With ωB97X-D3(BJ), we obtain for gaseous Ge(SiH3) (name: (silyl)germanium) a Ge Hirshfeld charge of 0.10 e, a q_Hirshfeld(SiH3) of -0.10 e, an unpaired spin population on germanium from Hirshfeld analysis of 0.87 and a Hirshfeld spin population on the SiH₃ ligand of 0.12.
With r2SCAN, we obtain for the Hf(Si)-P(Si) complex in low quartz (silicon dioxide) (charge +1, atom: Hf with 4 O at 1.90 to 2.00 Å, part of the defect) a ground-state q_Bader(Hf) of 2.60 e.
Calculations on the reaction Hf(HCOO)2* + HCOOH(g) → Hf(HCOO)3* + H* (on O) at a top Hf atom (originally bonded to 5 O) on amorphous HfO2 with an unpassivated surface (in-plane supercell area: 1.19 nm2) with rev-vdW-DF2//r2SCAN+rVV10 (remark: not checked against measurements; a state may be metastable; one patch of a glass that a learned potential made) yield an energy of reaction for ligand uptake of -0.80 eV.
With B3LYP-D4/C-PCM, we obtain for the transition state in the aqueous oxidation of the Ge-H bond of Ge(GeH3)2(SiH3)-H (a cluster model of SiGe) by peracetic acid (3 further explicit waters, etchant at 1 mol/L, one-step oxidation; at this point: Ge-O forms, H-O forms, Ge-H breaks and O-O breaks) a Ge–H distance to the leaving group of 1.636 Å, a modulus of the imaginary frequency ω_i of 793 cm-1, a bond-forming Ge–O distance of 2.991 Å and an attack angle relative to the bond to the leaving group of 11 °.